| Crystal | Symmetry | System | Theory | Remark | Result |
|---|---|---|---|---|---|
| SrLaAl$_3$O$_7$ | Cmm2 | - | HSE | - | computed least direct gap 6.27 eV; computed band gap with spin-orbit coupling 6.09 eV |
| ordered MgTe$_{0.25}$Se$_{0.75}$ | R-3m | - | r2SCAN+rVV10 | - | magnetic moment 0.00 μB/atom |
| CuMg$_2$GaS$_4$ | I-4 | - | HSE | - | computed band gap 2.99 eV |
| TaFe$_2$B$_2$ | I4/mmm | - | r2SCAN+rVV10, with faces that a learned potential relaxed and DFT didn't | - | formation energy of a 5 nm particle, from slabs that a learned potential relaxed and DFT didn't -0.213 eV per atom |
| Ca$_4$Sb$_2$Te | I-42d | - | the study of doping limits (r2SCAN+rVV10, against HSE06's band edges) | - | p-type doping limit above the valence-band top -0.05 eV; n-type doping limit below the conduction-band bottom 0.92 eV; lower doping limit -0.05 eV |
| Cs$_2$HgGeTe$_4$ | I-42m | - | HSEsol | - | computed least direct gap 1.65 eV; density 5.82 g/cm³; energy above competing phases 6 meV/atom |
| BaPd$_3$Au$_2$ | Cmmm | - | r²SCAN | - | computed band gap 0.00 eV |
| HoIn | Pm-3m | - | r²SCAN | - | shear modulus 23 GPa; Young's modulus 62 GPa |
| Ti$_5$Te$_4$ | I4/m | (310) face | r2SCAN+rVV10 | - | work function 4.00 eV |
| Nd$_2$Bi | I4/mmm | - | r2SCAN+rVV10 | 4f moments left out | largest atomic moment 0.25 μB; magnetisation 0.10 T; size of the spin polarisation at Fermi level 34 %; lead of parallel spins over the best other order 7 meV per magnetic atom |
| BaLa2O4 | Pnma | (302) surface | r²SCAN | - | surface energy 0.83 J/m2 |
| La2Ti2SiO9 | P21/c | - | r²SCAN | - | magnetic moment 0.00 μB/atom |
| CoAl5 | I4/mcm | (100) surface, no spin | GGA-PBEsol | - | surface energy 1.49 J/m2 |
| Zr$_6$P$_2$O | C2/m | - | LDA | - | volume 16.9 Å³/atom |
| SrSb$_2$ | C2/m | - | r2SCAN+rVV10 | - | formation energy -0.71 eV/atom |
| AgZnGaSe$_3$ | C222$_1$ | (310) face | r2SCAN+rVV10 | - | surface energy 0.47 J/m2 |